Calculated properties

Compound & Symmetry & Theory & Energy above hull (E_hull) [meV/atom] & Cohesive energy Ec [eV atom⁻¹] & Mass density [g/cc] \\
\hline
CuBaSi2O6 & I4_1/acd, tetragonal & r2SCAN & 0.0 & 5.93 & 4.18 \\